Simulation summary

Within r2SCAN meta-GGA, TmZn12 in I4/mmm is found to have an absorption cross section per unit volume of a small sphere in water from 400 to 700 nm of 7.9 μm²/μm³ and an absorption cross section per unit volume of a small sphere in water from 700 to 1350 nm of 3.8 μm²/μm³.

Within r2SCAN+rVV10, CaLa2CBi in P4/mmm is found to have an absorption cross section per unit volume of a small sphere in water from 400 to 700 nm of 11 μm²/μm³ and an absorption cross section per unit volume of a small sphere in water from 700 to 1350 nm of 10 μm²/μm³.

DyZn2 in Imma was studied in r2SCAN meta-GGA, where its absorption cross section per unit volume of a small sphere in water from 400 to 700 nm equals 24 μm²/μm³ and its absorption cross section per unit volume of a small sphere in water from 700 to 1350 nm equals 5.8 μm²/μm³.

Ta3B4 in Immm was studied in r2SCAN meta-GGA, where its absorption cross section per unit volume of a small sphere in water from 400 to 700 nm equals 15 μm²/μm³ and its absorption cross section per unit volume of a small sphere in water from 700 to 1350 nm equals 5.1 μm²/μm³.